1. BaCoO3 in Cmc21: r2SCAN+U ΔEf -1.81 eV atom⁻¹
2. TiCo2Si2 in I4/mmm: r2SCAN ΔEf -0.54 eV atom⁻¹
3. Gd6FeBi2 in P-62m: r2SCAN ΔEf -0.55 eV atom⁻¹
4. AlCrVO7 in P21/c: r2SCAN ΔEf -2.34 eV atom⁻¹
5. Ba2YbCu4O8 in Cmmm: r2SCAN ΔEf -1.83 eV atom⁻¹
6. PbF4 in F222: PBE ΔEf -1.80 eV atom⁻¹ [measured: PbF4 (I4/mmm): formation enthalpy -225.1 kcal/mol, or -1.952 eV/atom (single crystal, 298 K)]
7. K2GeF6 in Fm-3m: PBE0 ΔEf -2.88 eV atom⁻¹ [measured: K2GeF6 (P-3m1): formation enthalpy -2603 kJ/mol, or -2.998 eV/atom (298 K)]
8. SiO2 in R-3m: r2SCAN+rVV10 ΔEf -3.01 eV atom⁻¹ [measured: SiO2 (cristobalite): formation enthalpy -909.5 kJ/mol (298 K, marked uncertain)]